With r2SCAN shifted to the HSE06 gap, we obtain for Ba3Zr2O7 (I4/mmm) a lowest photon energy with direct absorption coefficient α_dir ≥ 1 μm⁻¹ of 5.19 eV, a calculated onset–gap separation (E_onset − E_gap) of 0.50 eV, a lowest photon energy with direct absorption coefficient α_dir ≥ 10 μm⁻¹ of 5.62 eV, a direct contribution to the absorption coefficient at 589 nm of 0.00 per μm and an ideal solar conversion efficiency of a 0.5 micron thick PV cell without phonon-assisted absorption of 0.0 %.

Calculations on C12H8ClN3OS (No. 2) with r2SCAN+rVV10 shifted to the HSE06 gap yield a lowest photon energy with direct absorption coefficient α_dir ≥ 1 μm⁻¹ of 3.72 eV, a calculated onset–gap separation (E_onset − E_gap) of 0.05 eV, a lowest photon energy with direct absorption coefficient α_dir ≥ 10 μm⁻¹ of 3.72 eV, a direct contribution to the absorption coefficient at 589 nm of 0.00 per μm and an ideal solar conversion efficiency of a 0.5 micron thick PV cell without phonon-assisted absorption of 0.5 %.